When the (100) face of Ti5In2Bi (I4/mmm) (thickness t = 4.2 Å) is calculated with PET-OMat-S (machine-learned potential), the γ_surf is 1.09 J/m². We ran r2SCAN+rVV10 on a P substitutional on N (next to 1 C) in MnC4N6 (P4_2/mnm) (1 in every 24 substituted) (remark: not the ground state) and found that its ΔE_sub is 1.51 eV. When Co3In2O8 (C2/m) is calculated with PET-OMat-S (machine-learned potential), the B0 is 165 GPa. When the (100) face of Fe8Ir (I4/mmm) (thickness t = 8.5 Å) is calculated with vdW-DF-C09 (remark: doubtful: it includes the strain energy of another functional's geometry), the γ_surf is 3.35 J/m². When C substituting for N (site 5 of 7) in InGa2Al4N7 (R3m) (1 in 21) is calculated with r²SCAN (remark: doubtful: the moment doesn't fit the electron count, so bands are partly filled on this k-mesh), the calculated largest Eg near the Fermi energy is 1.044 eV and the calculated E_gap (HOMO-LUMO) is 0.000 eV. We ran HSE on a neutral Ba self-interstitial in Ba5Ag3 (Fmmm) (supercell of 32 atoms, under barium-rich conditions) (remark: doubtful: it includes the strain energy of another functional's geometry) and found that its E_form is 1.95 eV. When a neutral As self-interstitial in As10Te3 (R-3m) (periodic cell with 52 atoms) is calculated with r2SCAN+D3(BJ), the maximum atomic displacement in the host lattice is 0.522 Å. When a Sn substitutional on Nb in KNaEuNbO5 (P4/nmm) (1 in every 4 substituted) is calculated with GGA-PBEsol, the cell length a is 5.636 Å, the unit cell dimension c is 8.303 Å, the mean distance between the dopant and its 5 nearest neighbours is 2.016 Å and the change in cell volume per atom is 0.529 %. We ran PET-OMat-S (machine-learned potential) on a Zn substitutional on Fe (site 3 of 3) in MnFe3B4 (Pmm2) (1 in every 12 substituted) and found that its ΔE_sub is 2.00 eV. When a neutral Fe-on-Pt antisite in MoFe4Pt (F-43m) (periodic cell with 24 atoms) is calculated with rMS-RPBEl (remark: doubtful), the DOS near EF (about ±0.4 eV) is 0.808 states/eV per atom, the spin polarization P close to the Fermi level is -18.39 %, the M_tot per cell is 31.38 μ_B and the highest spin moment of any atom is 2.957 μ_B. When the (110) face of YScAgCu (P4mm) (thickness t = 7.2 Å) is calculated with r2SCAN+SOC, the DOS near EF (about ±0.2 eV) is 0.822 states/eV per atom. When the (110) surface of MgAg2Cu (Fm-3m) (8.9 Å film) is calculated with HSE (remark: doubtful: the k-mesh, or the interpolation on it, may be too coarse), the workfunction is 4.03 eV.